{"formula": "C8H9NO2S", "sg": "P-1", "xc": "r²SCAN+rVV10", "formation enthalpy [eV atom⁻¹]": -0.3}